DFT results

tetragonal Y4CON2 (I4/mmm, tetragonal) / r²SCAN / EFG tensor eigenvalue Vzz for N 0.18 ×10²¹ V/m² / N-site field-gradient asymmetry parameter 0.00 / magnitude of the N quadrupole coupling constant 0.091 MHz / highest N NQR frequency 0.068 MHz
monoclinic Hf8Rh2O (hafnium rhodium oxide) (C2/m, monoclinic) / r²SCAN / EFG tensor eigenvalue Vzz for Rh -11.9 ×10²¹ V/m² / Rh-site field-gradient asymmetry parameter 0.84 / EFG tensor eigenvalue Vzz for O -1.03 ×10²¹ V/m² / O-site field-gradient asymmetry parameter 0.08 / magnitude of the O quadrupole coupling constant 0.636 MHz / highest O NQR frequency 0.191 MHz